1. gaseous Mn(OAc)2, name: bis(acetato)manganese: ωB97M-V//ωB97X-D3(BJ) E(cation//cation) − E(cation//neutral) -1.64 eV
2. gaseous MoCp2(OMe), name: bis(cyclopentadienyl)(methoxo)molybdenum: ωB97M-V//ωB97X-D3(BJ) E(cation//cation) − E(cation//neutral) -0.70 eV, ΔE_relax (anion, neutral geometry → anion geometry) -0.26 eV
3. gaseous SnOBr2, name: dibromooxotin: ωB97M-V//ωB97X-D3(BJ) E(cation//cation) − E(cation//neutral) -0.45 eV, ΔE_relax (anion, neutral geometry → anion geometry) -1.29 eV
4. gaseous SiH(CF3), name: hydrido(trifluoromethyl)silicon: ωB97M-V//ωB97X-D3(BJ) E(cation//cation) − E(cation//neutral) -0.51 eV, ΔE_relax (anion, neutral geometry → anion geometry) -0.11 eV
5. gaseous ScCp3, name: tris(cyclopentadienyl)scandium: ωB97M-V//ωB97X-D3(BJ) E(cation//cation) − E(cation//neutral) -0.15 eV, ΔE_relax (anion, neutral geometry → anion geometry) -0.18 eV
6. gaseous YCl3(C2H4), name: trichloro(ethylene)yttrium: ωB97M-V//ωB97X-D3(BJ) (remark: DFT may falsely share the charge between the ion's pieces) cation total energy change from the neutral's equilibrium geometry to its own (a weakly bound complex of fragments) -1.14 eV
7. gaseous SnH3F, name: fluorotrihydridotin: ωB97M-V//ωB97X-D3(BJ) energy change of the cation on relaxation from the neutral geometry (with rearrangement) -2.95 eV
8. gaseous GaH2(SMe), name: dihydrido(methanethiolato)gallium: ωB97M-V//ωB97X-D3(BJ) E(cation//cation) − E(cation//neutral) -0.39 eV
9. gaseous Pd(allyl), name: (allyl)palladium: ωB97M-V//ωB97X-D3(BJ) E(cation//cation) − E(cation//neutral) -0.22 eV
10. gaseous GeMe3(OMe), name: methoxytrimethylgermane: ωB97M-V//ωB97X-D3(BJ) E(cation//cation) − E(cation//neutral) -0.46 eV
11. gaseous SnH2F, name: fluorodihydridotin: ωB97M-V//ωB97X-D3(BJ) E(cation//cation) − E(cation//neutral) -1.02 eV, ΔE_relax (anion, neutral geometry → anion geometry) -0.56 eV
12. gaseous Sb(SiH3)3, name: tris(silyl)antimony: ωB97M-V//ωB97X-D3(BJ) E(cation//cation) − E(cation//neutral) -1.04 eV
13. gaseous Sn(allyl)Me3, name: (allyl)trimethyltin: ωB97M-V//ωB97X-D3(BJ) E(cation//cation) − E(cation//neutral) -0.81 eV
14. gaseous TaCl3(OtBu), name: (tert-butoxo)trichlorotantalum: ωB97M-V//ωB97X-D3(BJ) E(cation//cation) − E(cation//neutral) -0.88 eV
15. gaseous PMe2(SMe), name: (methanethiolato)dimethylphosphine: ωB97M-V//ωB97X-D3(BJ) E(cation//cation) − E(cation//neutral) -0.76 eV
16. gaseous Ru(CO)3(NCMe), name: (acetonitrile)tricarbonylruthenium: ωB97M-V//ωB97X-D3(BJ) E(cation//cation) − E(cation//neutral) -0.97 eV, ΔE_relax (anion, neutral geometry → anion geometry) -0.17 eV
17. gaseous SnCl2(NEt2), name: dichloro(diethylamido)tin: ωB97M-V//ωB97X-D3(BJ) cation total energy change from the neutral's equilibrium geometry to its own (a weakly bound complex of fragments) -2.78 eV, ΔE_relax (anion, neutral geometry → anion geometry) -0.57 eV
18. gaseous CoF4, name: cobalt tetrafluoride: ωB97M-V//ωB97X-D3(BJ) (remark: a ground state's spin is unsure) E(cation//cation) − E(cation//neutral) -0.48 eV
19. gaseous NCl, name: nitrogen monochloride: ωB97M-V//ωB97X-D3(BJ) E(cation//cation) − E(cation//neutral) -0.31 eV
20. gaseous MoCl4(NCMe)2, name: bis(acetonitrile)tetrachloromolybdenum: ωB97M-V//ωB97X-D3(BJ) E(cation//cation) − E(cation//neutral) -0.53 eV, ΔE_relax (anion, neutral geometry → anion geometry) -0.34 eV
21. gaseous Mn(allyl)2, name: bis(allyl)manganese: ωB97M-V//ωB97X-D3(BJ) (remark: a ground state's spin is unsure) energy change of the cation on relaxation from the neutral geometry (with rearrangement) -0.49 eV
22. gaseous Cr(CO)4, name: tetracarbonylchromium: ωB97M-V//ωB97X-D3(BJ) (remark: a ground state's spin is unsure) E(cation//cation) − E(cation//neutral) -1.38 eV
23. gaseous Ti(NMe2)2(OH), name: bis(dimethylamido)(hydroxo)titanium: ωB97M-V//ωB97X-D3(BJ) E(cation//cation) − E(cation//neutral) -0.28 eV
24. gaseous CuCp(C2Me2), name: (2-butyne)(cyclopentadienyl)copper: ωB97M-V//ωB97X-D3(BJ) E(cation//cation) − E(cation//neutral) -0.11 eV
25. gaseous ZnMe(NCO), name: (isocyanato)(methyl)zinc: ωB97M-V//ωB97X-D3(BJ) E(cation//cation) − E(cation//neutral) -0.19 eV
26. gaseous SnMe2(NH2)2, name: diamidodimethyltin: ωB97M-V//ωB97X-D3(BJ) E(cation//cation) − E(cation//neutral) -0.70 eV
27. gaseous InMe2(NCO), name: (isocyanato)dimethylindium: ωB97M-V//ωB97X-D3(BJ) E(cation//cation) − E(cation//neutral) -0.66 eV
28. gaseous MeCpH, name: 1-methylcyclopentadiene: ωB97M-V//ωB97X-D3(BJ) E(cation//cation) − E(cation//neutral) -0.20 eV
29. gaseous Ti(NHMe)(OMe)3, name: trimethoxo(methylamido)titanium: ωB97M-V//ωB97X-D3(BJ) E(cation//cation) − E(cation//neutral) -0.98 eV
30. gaseous AsEt3, name: triethylarsine: ωB97M-V//ωB97X-D3(BJ) E(cation//cation) − E(cation//neutral) -0.66 eV
31. gaseous RuOI2, name: diiodooxoruthenium: ωB97M-V//ωB97X-D3(BJ) (remark: a ground state's spin is unsure) E(cation//cation) − E(cation//neutral) -0.01 eV, ΔE_relax (anion, neutral geometry → anion geometry) -0.28 eV
32. gaseous TiCl2(NMe2), name: dichloro(dimethylamido)titanium: ωB97M-V//ωB97X-D3(BJ) E(cation//cation) − E(cation//neutral) -0.21 eV, ΔE_relax (anion, neutral geometry → anion geometry) -0.39 eV